Computed values

* BaBi2O6 [P-31m], S substituting for O, 1 in 18: r2SCAN+D3(BJ)-ATM substitution energy 1.73 eV
* MgScPdNi [F-43m], neutral Mg vacancy (V_Mg), 32-atom supercell, referenced to the pure elements: DFT (PBEsol) E_f 2.39 eV
* B5N2PAs2 [Cm], neutral N vacancy (site 1 of 2), 30-atom cell: DFT (r2SCAN) total magnetic moment per cell 1 Bohr magnetons, max. atomic spin moment ms 0.205 Bohr magnetons
* Zr₃Ta₂AlC₂ [P3m1], neutral Zr vacancy (V_Zr) (site 2 of 3), 32-atom supercell, referenced to the pure elements: hybrid DFT (HSE06) (remark: doubtful: it includes the strain energy of another functional's geometry) E_f 5.98 eV